r2SCAN predicts that Ni at the fcc Cu Σ27(115)[1-10] symmetric tilt grain boundary (solute on the Cu site 2.6 Å away from the interface plane, boundary area of 1.00 nm² per solute atom) (remark: this method missed its lab check) has a segregation energy from a substitutional site in bulk Cu (negative if bound) of 0.03 eV. r2SCAN ΔSCF on r2SCAN+rVV10 geometries predicts that a C atom (bonded to 3 H and C) of intact adsorbed EtSH on adsorbate-free (100) surface of Si0.5Ge0.5 with p(2×2)-ordered tilted dimers (coverage 0.82 × 10¹⁴ cm⁻²) (remark: its lab check passed, but had no case like this; one random arrangement of the alloy) has a core-level C 1s binding energy (from the vacuum level of the adsorbate-free surface, calibrated to one measured line) of 290.42 eV. r2SCAN gives an In atom (bonded to 4 O and 1 H; to 5 O without the defect; 2.04 Å from the defect) at an O vacancy holding two H (charge 0; as two H on metals; the missing O was bonded to 4 In; nearest metals In at 2.1 Å, In at 2.2 Å, In at 2.3 Å, In at 2.4 Å and Ga at 3.2 Å) in a-In–Ga–Zn–O with cation ratio In:Ga:Zn = 4:1:1 (remark: such values missed their lab check, which had only other elements; a learned potential made the glass; the sign means little, as η is near 1) a quadrupole coupling C_Q of ¹¹⁵In of 135 MHz and a field-gradient asymmetry η of 0.97. RPBE//rev-vdW-DF2 gives the O2* → 2O* step on Rh(111) precovered with N,N'-dimethylacetamidinate (Me-amd) at 2.5 per nm² (1.57 nm² cell, Me-amd: N,N'-dimethylacetamidinate) (remark: any barrier to entering the layer is left out) an energy of the transition state relative to the gas-phase reactant of -0.96 eV. r2SCAN predicts that an O atom (bonded to 1 In and 2 Ga; to 2 In and 2 Ga without the defect; 2.55 Å from the defect) at an O vacancy with one H 3.3 Å away (charge -1; as H on metal; the missing O was bonded to 1 In and 2 Ga; the metals nearest to the vacant site are In at 1.5 Å, Ga at 1.7 Å, Ga at 2.7 Å, Ga at 3.5 Å and In at 3.7 Å) in amorphous In-Ga-O with In:Ga = 1:1 (remark: not checked against measurements; a learned potential made the glass; metals trap two of the electrons, and in HSE06 such forms are almost never as stable as charge +1; without the cell's charged background, about 0.2 eV higher per unit of positive charge; with the core hole its sign may differ) has an initial-state O 1s binding-energy shift (relative to its element's mean in the defect-free film) of -0.19 eV and an initial-state O 1s binding-energy shift (relative to the same atom without the defect) of -0.29 eV. r2SCAN+rVV10 gives perovskite BaTiO3 with 6 Y for Ba and 6 Al for Ti in 8 formula units (one quasi-random cell, stress-free, space group Cc) (remark: not checked against measurements) a mean bond length of Ti of 1.943 Å, a shortest bond of Ti of 1.912 Å, an effective coordination number of Ti of 6, a largest displacement of Ti from its ideal site of 0.05 Å and a largest displacement of O from its ideal site of 0.51 Å. r2SCAN+SOC + Boltzmann transport gives TiRuP (P-62m) (remark: the same calculation in r2SCAN missed its lab check; the lattice has imaginary phonons at 295 K in one or more functionals; the mean free path is too short for Boltzmann transport to be reliable) a phonon-limited resistivity at 673 K (along a) of 1050 μΩ cm, a phonon-limited resistivity at 673 K (along c) of 284 μΩ cm and a phonon-limited resistivity at 673 K (averaged over directions) of 553 μΩ cm. HSE06 on r2SCAN geometries predicts that an O atom (bonded to 2 In and 1 Ga; 2.67 Å from the defect) at an O vacancy (charge +2; the missing O was bonded to 2 In and 1 Ga; nearest metals Ga at 2.3 Å, In at 2.5 Å, In at 2.6 Å, Zn at 2.9 Å and In at 3.1 Å) in a-In–Ga–Zn–O with cation ratio In:Ga:Zn = 3:2:1 (remark: such values missed their lab check; a learned potential made the glass) has a quadrupole coupling C_Q of ¹⁷O of 5.48 MHz. r2SCAN gives N on As's site next to Te on As's site in zinc-blende GaAs (F-43m) (charge +1, Cs symmetry, local vibrational mode: the 2nd highest of 3) an isotope shift of the harmonic wavenumber (¹⁵N in place of ¹⁴N at the defect's N) of -14.1 cm-1. HSE06 on r2SCAN+rVV10 geometries gives wurtzite AlN co-doped with Zn (16.7% of cation sites) and Hf (16.7% of cation sites) ((0001) film, 0% biaxial strain, Al32Zn8Hf8N48 SQS cell, homogeneous polarization switching via the h-BN-like structure) a calculated band gap (at the transition state) of 2.16 eV. r2SCAN on r2SCAN+rVV10 geometries gives a C atom (bonded to 3 H and Al; C-Al 1.99 Å) of intact adsorbed AlMe3 on clean m-HfO2(-111) (coverage 0.76 × 10¹⁴ cm⁻²) a Bader charge of C (ground state) of -0.64 e, a Bader charge of C (with the core hole, counting its charge) of -1.32 e and an adsorbate's gain of Bader electrons with the core hole (which overstates the charge transfer) of 0.12. PBEsol on HSE06 geometries gives a complex of Al replacing Hf and Ti replacing Hf (Al(Hf)–Ti(Hf)) in ordered Hf0.5Zr0.5O2 (Pc) (polar orthorhombic phase, Hf and Zr in alternate (001) planes, charge -2, spin 1/2, about C1 symmetry, nucleus: Al with 6 O at 1.89 to 2.10 Å, part of the defect, 3.61 Å from the atom with the most spin) (remark: the isotropic part lacks core polarization) an isotropic ²⁷Al hyperfine coupling a of 1.00 MHz and an axial ²⁷Al hyperfine coupling b (A∥ = a + 2b) of 0.45 MHz. PBEsol molecular dynamics predicts that the As recoil in ordered In0.5Ga0.5As (CuAu-ordered zinc blende lattice, site with 2 Ga and 2 In neighbours, 144-atom simulation cell at 0 K, recoil launched along [-1 0.89 0.53], 12° from the nearest bond direction, its line passing 0.5 Å from the Ga atom 2.4 Å in front) (remark: not checked against measurements) has a threshold displacement energy (for any lasting damage) of 9.52 eV. transition-state theory on PBEsol with r2SCAN+rVV10's prefactor predicts that an isolated Mo adatom at the A step of stepped Re(0001) (square microfacet) (remark: the same calculation in r2SCAN+rVV10 missed its lab check on barriers) has a rate per path of descending the step by a hop (25 °C) of 1e-07 s⁻¹, a rate per path of descending the step by a hop (100 °C) of 0.00088 s⁻¹, a rate per path of descending the step by a hop (250 °C) of 26 s⁻¹ and a rate per path of descending the step by a hop (400 °C) of 8000 s⁻¹. optB86b-vdW gives a van der Waals heterobilayer of MgBr2 on SnSe2, antiparallel, with an interlayer shift halfway between AbC AcB and AbC BaC stacking (stacking sequence read from the bottom up, capital letters denote anions, lattice-matched by strain) (remark: not checked against measurements; sensitive to the choice of valence shells) an energy relative to AbC AcB stacking of 13.24 meV per unit cell and an interlayer spacing between the facing atomic planes of 3.330 Å. harmonic transition-state theory on optB88-vdW//rev-vdW-DF2 predicts that the surface reaction MoCl4* → MoCl3* + Cl* over Si-terminated Mo3Si(110) with a preadsorbed Cl density of 7.4 per nm² (1.35 nm² of surface per periodic cell) (remark: the same calculation in rev-vdW-DF2 missed its lab check on clean surfaces' barriers; the layer rearranges into a higher form than its reference, and a lower one may exist; may be too fast, as any rise to the separated fragments isn't counted) has a log10 of the forward rate constant in s⁻¹ (200 °C) of 9.3, a log10 of the forward rate constant in s⁻¹ (300 °C) of 9.9 and a log10 of the forward rate constant in s⁻¹ (400 °C) of 10.2.